We ran LDA on LiNaNbS₆Ta (R3) (remark: doubtful: it includes the strain energy of another functional's geometry) and found that its energy of mixing from Li2TaNbS6 and Na2TaNbS6 in the R3 structure is 12.90 meV/atom.